Simulation summary

asymmetric 37° grain boundary (-3 1 5)/(7 -3 -8) in L10 TiAl by r2SCAN + Landauer transport (remark: this method missed its lab check on pure metals' clean boundaries; without spin, though a magnetic state lies lower; its magnetic state is unsure) → RA product 1.70 fΩ m², average probability that an electron coming from the (-3 1 5) grain is reflected 57.8 %, average probability that an electron coming from the (7 -3 -8) grain is reflected 59.3 %, area-normalized Landauer conductance 0.3440 ×10¹⁵ S/m²